Calculated properties

Crystal, Space group, System, Method, Volume per atom [A^3/atom]
Pt3Ni2Cd, P4/mmm, -, DFT (PBEsol), 14.1
Sc2SSe2, Immm, at 3 GPa, DFT (PBEsol), 21.1
Ta6CSb, R-3, -, r2SCAN+rVV10, 16.9
HfTi3N4, Pm-3m, -, DFT (PBEsol), 9.9
TaTi2W3, Amm2, -, PET-OMAD-S (machine-learned potential), 16.0
CaAg2P, Cm, -, DFT (PBEsol), 21.5
Co3Ni, P-6m2, -, r2SCAN+rVV10, 10.5
ScZrTi2P2, I4mm, -, r2SCAN-L, 16.5